Calculated properties

- monoclinic zirconium oxide in P2<sub>1</sub>/c, (F<sub>O</sub> + F<sub>O</sub>) complex, charge +1, spin 1/2, on the O site with 3 Zr at a mean 2.09 Å and the O site with 3 Zr at a mean 2.09 Å, about C1 symmetry, nucleus: Zr with 7 O at 2.07 to 2.30 Å, 3.33 Å from the atom with the most spin: HSE06 (remark: hardly checked against measurements for such a metal; much of the isotropic part may be the PAW potential's error; the isotropic part is numerically unsure by about 3 MHz; the orbital term is left out, and may be large; the isotropic part lacks core polarization) ⁹¹Zr Fermi contact term A<sub>iso</sub> 9.28 MHz
- HfZrO<sub>4</sub> (HZO) in Pc, (F<sub>O</sub> + La<sub>Hf</sub>) complex, polar orthorhombic phase, Hf and Zr in alternate (001) planes, charge +1, spin 1/2, on the O site with 1 Hf and 2 Zr at a mean 2.11 Å, about C1 symmetry, nucleus: Zr with 7 O at 2.01 to 2.35 Å, 2.11 Å from the atom with the most spin: PBEsol on HSE06 geometries (remark: a lower, rearranged state exists; the isotropic part is numerically unsure by about 3 MHz; the isotropic part lacks core polarization) ⁹¹Zr Fermi contact term A<sub>iso</sub> 9.49 MHz